Computed values

Formula & Functional & Remark & Thermochemical threshold energy at 0 K [eV] \\
\hline
gas-phase electron-impact dissociative ionization Ru(CO)$_3$(NH$_3$) + e⁻ → CO⁺ + Ru(CO)$_2$(NH$_3$) + 2e⁻ & ωB97M-V//ωB97X-D3(BJ) & not checked against measurements & 15.76 \\
gas-phase electron-impact dissociative ionization e + RuOBr → RuBr⁺ + O + 2e & PBE0-D3(BJ)//ωB97X-D3(BJ) & not checked against measurements; a ground state's spin is unsure & 12.59 \\